Computed values

| formula | symmetry | case | method | remark | result |
|---|---|---|---|---|---|
| the reaction (CH3)2NNH2* → CH3N(CH2)NH2* + H* on Ir(111) precovered with 1.9 hfac per nm² | - | 1.61 nm² cell, hfac: hexafluoroacetylacetonate | r2SCAN+rVV10//rev-vdW-DF2 | the same calculation in rev-vdW-DF2 missed its lab check on clean surfaces' barriers; any barrier to entering the layer is left out | apparent activation barrier, referenced to the gas-phase reactant -1.85 eV |
| amorphous In-Ga-Zn-O (In:Ga:Zn = 1:3:6) | - | O atom (bonded to 2 In and 2 Zn at 1.90 to 2.33 Å), quenched structure 8, no defects | LAK on r2SCAN geometries | such values missed their lab check; a learned potential made the glass | C_Q(¹⁷O) -2.76 MHz |
| gaseous SbI3 | - | name: antimony triiodide | G0W0@ωB97X-D3(BJ)//ωB97X-D3(BJ) | - | vertical ionization energy from occupied level 1 (counted from the HOMO, degenerate levels as one) 9.2 eV |
| CdTe (space group F-43m) doped with 9.0×10²⁰ cm⁻³ I occupying 6.25% of the Te sublattice | - | without spin-orbit coupling, r2SCAN+rVV10 cell size and shape kept as before doping, periodically spaced neutral dopants | LAK on r2SCAN geometries | not checked against measurements | rms electron–defect scattering matrix element of the dopant multiplied by supercell volume Ω, for q = 0.96 Å⁻¹ at 1.06 eV from the conduction band edge 22 eV Å³ |
| bixbyite In<sub>2</sub>O<sub>3</sub> | Ia-3, cubic | complex formed by N incorporated on the O sublattice and an In vacancy defect, charge 0, spin 1, on the In site with 6 O at a mean 2.19 Å, about C1 symmetry, nucleus: N with 1 O at 1.24 Å and 2 In at 2.50 to 2.54 Å, part of the defect and with the most spin | HSE06 | - | isotropic part of the nitrogen-14 hyperfine tensor 22.0 MHz; ¹⁴N anisotropic hyperfine constant b (A∥ = a + 2b) -16.6 MHz; e²Qq/h (¹⁴N) 1.72 MHz; EFG asymmetry parameter η 0.84; spin density integrated over the atom's Voronoi cell 1.207 electrons; s-orbital spin population in the atom's PAW sphere 0.030 electrons |
| gaseous MnCl(CO)5 | - | name: pentacarbonylchloromanganese | binary-encounter-Bethe (BEB) theory on G0W0 levels//ωB97X-D3(BJ) | not checked against measurements | electron collisional ionisation rate coefficient in a Maxwellian plasma with kT_e = 2 eV 5.1e-16 m³/s; electron collisional ionisation rate coefficient in a Maxwellian plasma with kT_e = 3 eV 3.7e-15 m³/s; electron collisional ionisation rate coefficient in a Maxwellian plasma with kT_e = 5 eV 2.3e-14 m³/s; electron collisional ionisation rate coefficient in a Maxwellian plasma with kT_e = 10 eV 1.3e-13 m³/s |
| a-CaMgSi<sub>2</sub>O<sub>6</sub> | - | reaction Si-O + NH3 → Si-NH2 + H-O of one molecule with one Si-O bond, at one 1.62 Å bond picked for a low transition state, with the attacked Si bonded to 4 O, and the leaving O to 1 Si, 2 Mg and 1 Ca at angles of 77°, 96° and 147° to the bond | PBE0-D3(BJ) on r2SCAN+rVV10 geometries | a learned potential made the glass; the attacked bond doesn't fully break | calculated supercell band gap at Γ in the product state 5.80 eV |
| the reaction CH3CH2I* → CH2CH2I* + H* on Ru(0001) precovered with 2.9 tmm per nm² | - | 1.02 nm² cell, tmm: trimethylenemethane | harmonic transition-state theory on RPBE//rev-vdW-DF2 | an adsorbed state may be short-lived; further bonds break past the saddle | log10 of the reverse rate constant in s⁻¹ at 300 °C, per site at unit coverages 8.2 |
| Si<sub>2</sub>Cl<sub>6</sub> adsorbed on Cl-terminated Si(111), with one Cl on each top Si atom | - | molecularly adsorbed at 0.87 per nm² | r2SCAN+rVV10 | - | surface distortion energy 0.00 eV; adsorbate deformation energy 0.00 eV; interaction energy of the deformed adsorbate and surface -0.36 eV; nonlocal dispersion component of E<sub>ads</sub> -0.28 eV |
| AlAs (space group F-43m) doped with 3.4×10²⁰ cm⁻³ C occupying 1.56% of the As sublattice | - | non-SOC calculation, ordered array of neutral impurities, host at its undoped r2SCAN lattice constants | LAK on r2SCAN geometries | the same calculation in HSE06 missed its lab check | calculated shift in band-gap energy when the undoped host is given as many holes, balanced by a uniform negative background charge 0.011 eV; m*<sub>h</sub>,opt of the undoped host at matched carrier density with jellium compensation 0.554 m₀; unscreened intraband plasma energy ħω_p of the undoped host cell charged with an equal number of holes in jellium 0.922 eV |
| SiMe3Cl adsorbed on fluorinated anatase TiO2(001), with 4.7 terminal F per nm² | - | coverage 0.78 per nm², reacted: split into SiC3H9 (on F) and Cl (on Ti), 1 Si-Cl bond opened | RPBE-D3//r2SCAN+rVV10 | not checked against measurements; the real surface's reconstruction is left out; other products may be lower | reactive adsorption energy relative to the gas-phase molecule (negative = exothermic) -0.65 eV |
| clean Cu<sub>2</sub>O(111) surface | - | surface Cu atom (bonded to O, and to Cl of the adsorbate; 0.7 Å below the adsorbate-free surface's top heavy atom; Cu-O 1.88 Å, Cu-adsorbate Cl 2.23 Å) beside reacted Si(nPr)Cl3 (split into C3H7Cl2Si (on Cu and O) and Cl (on Cu)), areal coverage of 0.81 per square nanometer | r2SCAN ΔSCF on r2SCAN+rVV10 geometries | its lab check passed, but had no case like this; another termination may be more stable; the surface is metastable, as it has a lower form; includes a rearrangement of the slab; other products may be lower; less sure for a transition metal in a compound | Cu 2p3/2 chemical shift referenced to the substrate's own Cu 2p3/2 line 0.41 eV; Cu 2p3/2 XPS shift due to initial-state effects, measured from the substrate's own peak -0.25 eV; final-state component of the Cu 2p3/2 CLS (referenced to the substrate line) 0.66 eV |
| 3C-CSi | F-43m, cubic | Co incorporated on the Si sublattice, 3C polytype, charge -2, spin 3/2, about Td symmetry, nucleus: C with 4 Si at 1.87 to 1.90 Å, 3.61 Å from the atom with the most spin, mean of 12 alike | r2SCAN on HSE06 geometries | in a test radical the isotropic part was over 25% off the all-electron value | isotropic ¹³C hyperfine coupling constant 0.17 MHz; ¹³C anisotropic hyperfine parameter b (A∥ = a + 2b) 0.31 MHz |
| F/NH-terminated β-Si<sub>3</sub>N<sub>4</sub>(0001) (6.0 F/nm², 6.0 NH/nm²) | - | ligand transfer F* + SiHCl(CH3)2 → Cl* + SiHF(CH3)2, which hands Cl to a top Si atom (originally bonded to 3 N and 1 F), 1.50 nm² supercell | transition-state theory on ωB97M-V//r2SCAN+rVV10 with a CCSD(T) cluster correction | r2SCAN+rVV10 missed its lab check on barriers | log10 of the rate per vacant site in s⁻¹ for barrier crossing from the gas phase, 1 Torr and 150 °C -22.5; log10 of the rate per vacant site in s⁻¹ for barrier crossing from the gas phase, 1 Torr and 250 °C -18.2; log10 of the rate per vacant site in s⁻¹ for barrier crossing from the gas phase, 1 Torr and 350 °C -15.2; lg(k/s⁻¹) at 150 °C, reactant already adsorbed -16.4; lg(k/s⁻¹) at 250 °C, reactant already adsorbed -11.0; lg(k/s⁻¹) at 350 °C, reactant already adsorbed -7.3 |
| slab model of the monoclinic HfO<sub>2</sub> (-111) surface (P21/c, free-standing, 6 cation layers) | - | 2 H<sub>2</sub>O adsorbed on each face and 2 Gd for Hf with 1 V_O, all per 44 Å² cell, dopants mid-slab | one-shot HSE06 on r2SCAN+rVV10 orbitals and geometries | not checked against measurements | doping reaction energy (reactant: bixbyite Gd<sub>2</sub>O<sub>3</sub>, by-product: monoclinic HfO<sub>2</sub>) 0.798 eV per Gd |
| reaction Ni(dmap)2* → Ni(CH3N(CH3)CH2C(CH3)O)(dmap)* + H* on Al/Ni-terminated NiAl(110) precovered with 12.2 Al per nm² | - | 1.64 nm² cell, dmap: 1-dimethylamino-2-propoxide | RPBE//rev-vdW-DF2 | only an estimate, as no saddle converged; further bonds break past the saddle | barrier height from the adsorbed reactant to the transition state 1.34 eV; apparent activation barrier, referenced to the gas-phase reactant 0.79 eV |